When monoclinic CaBi2S2O2 in Cm is calculated with PBEsol (remark: doubtful: the cell and its end members may not have kept one structure), the CaBi2O4–CaBi2S4 mixing energy (C2/m endmembers as reference) is 111.9 meV/atom.